Calculations on the interface between Al3W and HfO2 with r²SCAN with HSE06 band edges (remark: a learned potential made the glass; doubtful) yield a hole barrier of 4.417 eV.